DFT results

DFT (PBEsol) run on hexagonal close-packed ruthenium, -0.5% isotropic strain within the (0001) plane finished: density of electronic states g(E) within roughly 0.2 eV on either side of the Fermi level = 0.763 states/eV per atom, mean Fermi velocity ⟨vF⟩ = 7.057 10⁵ m/s, E_strain = 1.728 meV per atom, mean in-plane stress (negative in compression) = -3.687 GPa
DFT (PBEsol) run on tetragonal Zr2CN (P4/mmm) (remark: without LO-TO splitting) finished: ω_max(Γ) = 522 cm^-1
DFT (PBEsol) run on L12 Ni3Ga finished: cell volume per atom = 11.0 Å³ per atom
hybrid DFT (HSE06) run on monoclinic GeSi2 (C2/m) finished: calculated bandgap = 1.12 eV